- gas-phase oxidative addition Rh(EtCp) + H2S → RhH(EtCp)(SH): ωB97X-D3(BJ) reaction entropy at 298 K and 1 bar -171.6 J/(mol K), zero-point contribution to the reaction enthalpy 11.3 kJ/mol